Task: estimate the r2SCAN+rVV10 result for CaCu [R-3m].
Answer: states at the Fermi level 0.54 per eV per atom

Task: estimate the DFT-r2SCAN result for Y2ZnSi2 [P4/mbm, tetragonal].
Answer: states at the Fermi level 0.27 per eV per atom

Task: estimate the DFT-r2SCAN result for Sr2Ni5Ge4 [C2/m, monoclinic].
Answer: states at the Fermi level 0.50 per eV per atom

Q: What does r2SCAN+rVV10 give for AuIr2Te4 [Fd-3m]?
A: The states at the Fermi level is 0.48 per eV per atom.